First-principles data

Task: estimate the r2SCAN result for Sr3In4Al2 [#12].
Answer: resistivity times mean free path along worst axis 62.1 ×10⁻¹⁶ Ω m²

Q: What does r2SCAN give for Th6Cd7 [Pbam]?
A: The resistivity times mean free path along worst axis is 41.6 ×10⁻¹⁶ Ω m².